Simulation summary

At the r2SCAN level, monoclinic VSn2S6 [C2/m] shows an average DOS within approximately ±0.2 eV of the Fermi level of 0.137 states/eV per atom, a spin polarization near EF of 82.18 % and a highest spin magnetic moment among all atomic sites of 1.129 Bohr magnetons.
According to PBEsol, tetragonal Y2CoNi4Sn3 [P-4m2] has a formation enthalpy of -0.4 eV/atom.
At the PBEsol level, rhombohedral diiron triselenide [R-3] shows a net magnetic moment μ of 0.4 μB per atom.
At the PBEsol+DMFT level, monoclinic LaRuAl [C2/m] shows a maximum long-time d-shell magnetic moment in the paramagnetic phase of 0.078 Bohr magnetons, a largest instantaneous d-shell magnetic moment of 1.451 Bohr magnetons and a QP mass enhancement of 1.074.
According to HISS, tetragonal dizirconium silicide [I4/mcm] has a calculated band gap of 0.0 eV. Experiment gives it a band gap of 0 eV (tetragonal, metallic, no gap).
At the SevenNet-0 (machine-learned potential) level, cubic Co8Fe4AlSi3 [Pm-3m] shows a formation enthalpy of -0.4 eV/atom.
According to r2SCAN, monoclinic CuAgS3 [C2] has a mass density of 4.630 g/cm^3, an avg. NN distance rNN of 2.277 angstrom, a lattice parameter a of 10.95 angstrom, a unit-cell edge length b of 4.208 angstrom, a lattice parameter c of 9.611 angstrom and an angle between the a and c axes of the conventional cell of 119.9 deg.
According to WC, orthorhombic Mg3Sb2O8 [Cmce] has a calculated minimum vertical band gap of 1.774 eV.
At the r2SCAN level, anti-CdI2-type ditantalum carbide (+3% biaxial strain in the (11-20) plane) shows a calculated band gap of 0.0 eV. In the lab, unstrained Ta2C (P-3m1) shows a band gap of 0 eV (a metal, no gap).
According to revTPSS, orthorhombic Cd4AsSe2I [Aem2] (remark: doubtful: it includes the strain energy of another functional's geometry) has a formation enthalpy of -0.4 eV/atom.
According to r2SCAN, Sr3Ru2O7 [I4/mmm] (-2% biaxial strain in the (110) plane) has an average DOS within approximately ±0.4 eV of the Fermi level of 0.236 states/eV per atom, a spin polarization near EF of -80.33 %, a highest spin magnetic moment among all atomic sites of 1.236 Bohr magnetons and a mean in-plane stress σ∥ (positive = tensile) of -6.003 GPa.
At the PET-OMAD-S (machine-learned potential) level, tetragonal sodium lanthanum titanate [P4/mmm] (-1% biaxial strain in the (100) plane) shows a ΔE vs. the undeformed cell of 2.750 meV per atom and a mean in-plane stress σ∥ (positive = tensile) of -3.903 GPa.
According to PBEsol, tetragonal Sc3Co2Ga [P4/mmm] (spins ferromagnetic) has a net magnetic moment μ of 0.1 μB per atom.
At the HSE06 level, tetragonal Ca5Au4Mg [P4/mmm] (-2.4% uniaxial strain along [001]) shows a calculated band gap of 0.0 eV.
At the HSE06 level, orthorhombic Ti2Cr2CN3 [Cmm2] shows a calculated band gap of 0.0 eV.
At the PBEsol level, cubic strontium hexafluorogermanate [Fm-3m] shows a formation enthalpy of -3.1 eV/atom.
According to r2SCAN, orthorhombic ScCuGa2 [Cmcm] has a lattice parameter a of 4.102 angstrom, a unit-cell edge length b of 9.701 angstrom, a lattice parameter c of 6.379 angstrom, a mass density of 6.488 g/cm^3 and an avg. NN distance rNN of 2.574 angstrom.
At the HSE06 level, tetragonal Na2ZnSiSe4 [I-4] (at 4 GPa) shows a calculated minimum vertical band gap of 3.318 eV and a hole effective mass mh* harmonically averaged over directions of 0.495 m_0.
According to optB86b-vdW, cubic bismuth monotelluride [F-43m] has an average DOS within approximately ±0.4 eV of the Fermi level of 0.830 states/eV per atom.
According to PET-MAD-S 1.6 (machine-learned potential), tetragonal Ca3NbAu4 [P4/mmm] has an elastic tensor component C44 of 30.01 GPa and a Poisson's ratio from the Hill-averaged bulk and shear moduli of 0.364.
At the vdW-DF3-opt2 level, tetragonal Ni5GeSi [P4/mmm] shows an average DOS within approximately ±0.2 eV of the Fermi level of 0.248 states/eV per atom.
At the r2SCAN+rVV10 level, tetragonal Rh3Ni3Ru2Al8 [P4/mmm] (P4/mmm order with 67% unlike pairs) shows a mean atomic volume of 13 Å³ per atom.
According to r2SCAN+D4, orthorhombic Sb4N6Se [Pnnm] has a mean atomic volume of 20 Å³ per atom.
At the PET-OMat-S (machine-learned potential) level, AuZn2 [Immm] (remark: doubtful) shows a mean atomic volume of 16 Å³ per atom.
At the PBEsol level, tetragonal MnRh5Ni2 [I4/mmm] shows a mean atomic volume of 13 Å³ per atom.
At the HSE12s+SOC level, orthorhombic Lu2ZnGe2 [Immm] shows a calculated band gap of 0.0 eV.
According to SevenNet-0 (machine-learned potential), NaScSSe [R3m] (remark: without LO-TO splitting) has a top zone-centre optical mode of 282 cm⁻¹.
At the LDA level, ZrTe2 [R-3m] shows an average DOS within approximately ±0.2 eV of the Fermi level of 0.309 states/eV per atom and an average band velocity magnitude at EF of 4.588 10⁵ m/s.
According to HSE06, trigonal CrNb3C2N2 [P3m1] has an average DOS within approximately ±0.2 eV of the Fermi level of 0.202 states/eV per atom.
According to RS-DDH, C12H11Cl3CoN6 [P-1] (at 2 GPa) has a highest spin magnetic moment among all atomic sites of 2.555 Bohr magnetons.
At the SCAN+rVV10 level, rhombohedral LaInS2 [R-3m] shows a hole effective mass mh* harmonically averaged over directions of 0.379 m_0.
According to PBEsol, orthorhombic WCuAl [Imma] has a formation enthalpy of -0.1 eV/atom.